Computed values

crystal; system; method; remark; result
clean MgO(100); "surface Mg atom (bonded to 5 O, and to O of the adsorbate; 0.1 Å above the adsorbate-free surface's top heavy atom; one of 4 alike) beside intact adsorbed Ti(OiPr)4, coverage 0.57 × 10¹⁴ cm⁻²"; r²SCAN ΔSCF on r²SCAN+rVV10 geometries; its lab check passed, but had no case like this; "ΔBE(Mg 2p3/2) vs. the substrate peak 0.61 eV; initial-state component of the Mg 2p3/2 binding energy shift with respect to the substrate line 0.52 eV; final-state (screening) contribution to the Mg 2p3/2 binding energy shift from the substrate line 0.09 eV"
dried a-SiO₂ slab with a free OH coverage of 1.4 nm⁻² and strained Si exposed at the surface; Mg atom (bonded to 6 C, and to O of the surface) of intact adsorbed MgCp2, coverage 0.69 × 10¹⁴ cm⁻²; r²SCAN ΔSCF on r²SCAN+rVV10 geometries; "not checked against measurements; one small patch, and a learned potential made the glass; the surface is metastable, as it has a lower form; partly dissociated, with a bond stretched by over 18%; at best metastable, as a reacted form is lower"; "Mg 2p3/2 BE shift referenced to Mg bonded to 10 C in the free bis(cyclopentadienyl)magnesium molecule 0.62 eV; initial-state part of the Mg 2p3/2 shift (relative to Mg bonded to 10 C in gaseous MgCp2) 1.31 eV; final-state (screening) part of the Mg 2p3/2 shift (relative to Mg bonded to 10 C in gaseous MgCp2) -0.69 eV"